Computed values

Crystal & Symmetry & System & Functional & Result \\
\hline
Y$_{2}$TeS & P6$_{3}$/mmc & neutral tellurium self-interstitial, 32-atom supercell, elemental reference states & PET-OMat-S (machine-learned potential) & E$_{form}$ 3.6 eV \\
Al$_{2}$Cu$_{3}$Au$_{2}$(0 0 1) surface & C2/m & 12.6 Å thick layer & HSE06 & work function φ 4.3 eV \\
orthorhombic NiYO$_{3}$ perovskite(0 0 1) surface & - & 7.7 Å thick layer & r2SCAN & mean nearest-neighbour (NN) spacing 1.954 Å; slab thickness between the outermost nuclei 6.823 Å; separation of the closest pair of atoms 1.850 Å \\
PdPt$_{2}$Ca$_{4}$ & - & slab model of the (0001) surface, film thickness ~8 Å, plane indexed on the ordered lattice & r2SCAN & work function φ 2.4 eV \\